DFT results

* amorphous InGaZnO_x (In/Ga/Zn molar ratio 3/1/2), O atom (bonded to 2 In, 1 Ga and 1 Zn; 2.87 Å from the defect) at an O vacancy (charge +2; the missing O was bonded to 2 In and 2 Zn; nearest metals Zn at 1.9 Å, In at 2.2 Å, In at 2.3 Å, Zn at 2.5 Å and In at 3.6 Å): r2SCAN meta-GGA (remark: not checked against measurements; a learned potential made the glass; without the cell's charged background, about 0.2 eV higher per unit of positive charge; with the core hole its sign may differ) initial-state O 1s binding-energy shift (relative to its element's mean in the defect-free film) 0.51 eV, initial-state O 1s binding-energy shift (relative to the same atom without the defect) -0.11 eV
* clean (112̄0) surface of GaN, reaction Mg(C5H5)2(g) → MgC5H5* + C5H5* (dissociative adsorption; MgC5H5 goes to the Ga atom and C5H5 to the N atom) at two top atoms that surface each other across a trough (bare Ga and bare N), 1.14 nm² slab cell: r²SCAN+rVV10 (remark: crowded by its periodic images; the saddle covers only a later part of the step) Mg-Ga distance at the transition state (a bond that the reaction forms) 2.93 Å, C-N distance at the transition state (a bond that the reaction forms) 1.91 Å, Mg-C distance at the transition state (a bond that the reaction breaks, shortest of 5) 2.31 Å, Mg-C distance at the transition state (a bond that the reaction breaks, longest of 5) 4.45 Å, lower bound on the transition state's imaginary frequency 325 cm-1